Computed values

| formula | symmetry | system | theory | theoretical VBM–CBM gap [eV] |
|---|---|---|---|---|
| O1 Sb2 Sr4 | I4mm, #107 | -2% uniaxial strain along [001] | MN12-SX | 1.6 |